tetragonal Cu4TiS4 [I-42m] by DFT (r2SCAN) => formation energy -0.7 eV per atom
rhombohedral Ta6V7 [R-3m] by BEEF-vdW => formation energy -0.1 eV per atom
cubic Zr2Ru [Fd-3m] by DFT (r2SCAN) => formation energy -0.4 eV per atom
orthorhombic HfTiN [Imma] by DFT (r2SCAN) => formation energy -1.4 eV per atom